First-principles data

Hf2ZrPbO8 (space group I-4) was studied in PBEsol, where its bulk modulus equals 186 GPa.
Within PBEsol, MgZnHfO4 (space group Cm) is found to have a bulk modulus of 145 GPa.
Within PBEsol, SrBaSeTe (space group R3m) is found to have a bulk modulus of 38 GPa.
In4AlSb5 (space group I-4m2) was studied in PET-OMAD-S (machine-learned potential), where its bulk modulus equals 43 GPa.